According to PET-OMat-S (machine-learned potential), In₂Al₄As₃Sb₃ (Cm) has an energy of formation of -0.23 eV per atom. According to MS-PBEl, the (101) surface of Zr4Ag (I4/mmm) (9.4 Å film) (remark: doubtful: it includes the strain energy of another functional's geometry) has a surface energy of 1.76 J/m².